Computed values

| Crystal | Symmetry | System | Functional | Remark | Result |
|---|---|---|---|---|---|
| hexagonal CoCuSn2 | P-6m2, No. 187 | (11-20) surface, film 8.0 angstroms in thickness | r2SCAN meta-GGA | - | near-Fermi-level density of states (DOS, window half-width ≈ 0.2 eV) 0.514 states/eV per atom; DOS spin polarization near EF -13.50 %; largest local spin magnetic moment μ_spin 1.879 μB |
| orthorhombic TiSnSb | Fddd, No. 70 | (010) surface, film 12.1 angstroms in thickness | DFT (PBEsol) | - | near-Fermi-level density of states (DOS, window half-width ≈ 0.2 eV) 0.706 states/eV per atom |
| In2Se | P-3m1 | (11-20) surface, 8.1 Å film | DFT-LDA | - | near-Fermi-level density of states (DOS, window half-width ≈ 0.2 eV) 0.066 states/eV per atom |
| monoclinic CuAl11 | C2/m, No. 12 | (100) surface, film 14.5 angstroms in thickness | N12 | - | near-Fermi-level density of states (DOS, window half-width ≈ 0.2 eV) 0.439 states/eV per atom |
| USiS | P4/nmm | (100) surface, 7.4 Å film | DFT (PBEsol) | - | near-Fermi-level density of states (DOS, window half-width ≈ 0.2 eV) 1.754 states/eV per atom; DOS spin polarization near EF 80.72 %; largest local spin magnetic moment μ_spin 1.764 μB |
| tetragonal YZrAs | I4/mmm, No. 139 | (100) surface, film 6.1 angstroms in thickness | r2SCAN+D3(BJ) | - | near-Fermi-level density of states (DOS, window half-width ≈ 0.2 eV) 1.173 states/eV per atom |
| trigonal Mg2Pd3Sn | P-3m1, No. 164 | (11-20) surface, film 11.3 angstroms in thickness | r2SCAN+D3(BJ) | - | near-Fermi-level density of states (DOS, window half-width ≈ 0.2 eV) 0.384 states/eV per atom |
| hexagonal La3CoAl3Sn2 | P-62m, No. 189 | - | r2SCAN meta-GGA | - | near-Fermi-level density of states (DOS, window half-width ≈ 0.2 eV) 0.471 states/eV per atom |
| Mg8In3 | C2/m | (110) surface, 8.1 Å film | DFT-LDA | - | near-Fermi-level density of states (DOS, window half-width ≈ 0.2 eV) 0.440 states/eV per atom |
| orthorhombic MnAu2Sn6 | Immm, No. 71 | - | optB86b-vdW | - | near-Fermi-level density of states (DOS, window half-width ≈ 0.2 eV) 0.556 states/eV per atom; DOS spin polarization near EF -16.05 %; largest local spin magnetic moment μ_spin 2.716 μB |
| Ti2Al3 | P4/m | (110) surface, 8.9 Å film | HSE06 hybrid DFT | - | near-Fermi-level density of states (DOS, window half-width ≈ 0.2 eV) 0.532 states/eV per atom |
| iron metagermanate clinopyroxene | C2/c, No. 15 | (001) surface, film 7.5 angstroms in thickness | DFT (PBEsol) | - | near-Fermi-level density of states (DOS, window half-width ≈ 0.2 eV) 0.268 states/eV per atom; DOS spin polarization near EF -90.90 %; largest local spin magnetic moment μ_spin 3.454 μB |
| tetragonal CoPd4Al5 | P4/mmm, No. 123 | - | DFT (PBEsol) | - | near-Fermi-level density of states (DOS, window half-width ≈ 0.2 eV) 0.362 states/eV per atom; DOS spin polarization near EF 0.39 %; Voigt–Reuss–Hill shear modulus 52.69 GPa; Hill-averaged Young's modulus 143.5 GPa; c11 221.7 GPa; c12 135.9 GPa |
| tetragonal Pt3Ag5 | P4/mmm, No. 123 | (110) surface, film 7.9 angstroms in thickness | HSE06 hybrid DFT | - | near-Fermi-level density of states (DOS, window half-width ≈ 0.2 eV) 0.357 states/eV per atom |
| Sr2Mg6Sn3 | P-62m | (10-10) surface, 14.9 Å film | HSE06 hybrid DFT | - | near-Fermi-level density of states (DOS, window half-width ≈ 0.2 eV) 0.249 states/eV per atom |
| r-TiAl2 | - | (001) surface, film 6.0 angstroms in thickness | DFT (PBEsol) | - | near-Fermi-level density of states (DOS, window half-width ≈ 0.2 eV) 0.434 states/eV per atom |
| LuAgSn | - | slab cut parallel to the (10-10) plane, thickness of about 8 Å, with substitution of the outermost Ag by Au | BEEF-vdW | - | near-Fermi-level density of states (DOS, window half-width ≈ 0.2 eV) 0.653 states/eV per atom |
| cubic TiCoNiZn | F-43m, No. 216 | (110) surface, film 4.1 angstroms in thickness | HSE06 hybrid DFT | - | near-Fermi-level density of states (DOS, window half-width ≈ 0.2 eV) 0.469 states/eV per atom |
| tetragonal Ca8Y | I4/mmm, No. 139 | (001) surface, film 8.2 angstroms in thickness | DFT-LDA | - | near-Fermi-level density of states (DOS, window half-width ≈ 0.2 eV) 1.537 states/eV per atom |
| NiAs-type aluminum phosphide | - | (10-10) surface, film 12.4 angstroms in thickness | r2SCAN meta-GGA | - | near-Fermi-level density of states (DOS, window half-width ≈ 0.2 eV) 0.136 states/eV per atom |
| tetragonal CoNbGe2 | P4/nmm, No. 129 | (101) surface, film 13.5 angstroms in thickness | r2SCAN+rVV10 | - | near-Fermi-level density of states (DOS, window half-width ≈ 0.2 eV) 0.541 states/eV per atom |
| orthorhombic RuIr | Pmma, No. 51 | (001) surface, film 18.8 angstroms in thickness | r2SCAN+rVV10 | doubtful | near-Fermi-level density of states (DOS, window half-width ≈ 0.2 eV) 1.041 states/eV per atom |
| Y2Pt6Si | C2/m | - | HSE06 hybrid DFT | - | near-Fermi-level density of states (DOS, window half-width ≈ 0.2 eV) 0.282 states/eV per atom |
| rhombohedral CoCu5Al | R3m, No. 160 | - | r2SCAN meta-GGA | - | near-Fermi-level density of states (DOS, window half-width ≈ 0.2 eV) 0.404 states/eV per atom; DOS spin polarization near EF -28.02 %; largest local spin magnetic moment μ_spin 1.974 μB |
| trigonal MgLaNi2Si2 | P-3m1, No. 164 | (11-20) surface, film 6.1 angstroms in thickness | r2SCAN meta-GGA | - | near-Fermi-level density of states (DOS, window half-width ≈ 0.2 eV) 0.712 states/eV per atom |
| Ag4Zn5Al | P4/mmm | - | BEEF-vdW | - | near-Fermi-level density of states (DOS, window half-width ≈ 0.2 eV) 0.273 states/eV per atom |
| tetragonal SrAuCuGe2 | I-4m2, No. 119 | (100) surface, film 10.9 angstroms in thickness | DFT (PBEsol) | doubtful | near-Fermi-level density of states (DOS, window half-width ≈ 0.2 eV) 0.498 states/eV per atom |
| cubic ScAuZnAl | F-43m, No. 216 | (110) surface, film 11.4 angstroms in thickness | HSE06 hybrid DFT | - | near-Fermi-level density of states (DOS, window half-width ≈ 0.2 eV) 0.289 states/eV per atom |
| tetragonal Hf5PtZn4 | P4/mmm, No. 123 | (101) surface, film 9.7 angstroms in thickness | DFT (PBEsol) | - | near-Fermi-level density of states (DOS, window half-width ≈ 0.2 eV) 0.858 states/eV per atom |
| WPd4 | - | slab cut parallel to the (001) plane, roughly 8 angstroms thick | DFT-LDA | - | near-Fermi-level density of states (DOS, window half-width ≈ 0.2 eV) 0.877 states/eV per atom |
| tetragonal Sc2Ti2Sn2N | I4/mmm, No. 139 | (001) surface, film 14.7 angstroms in thickness | TASK | - | near-Fermi-level density of states (DOS, window half-width ≈ 0.2 eV) 0.682 states/eV per atom |
| Hf4ZrRh | P4/mmm | (110) surface, 9.1 Å film | rMS-RPBEl | - | near-Fermi-level density of states (DOS, window half-width ≈ 0.2 eV) 1.051 states/eV per atom |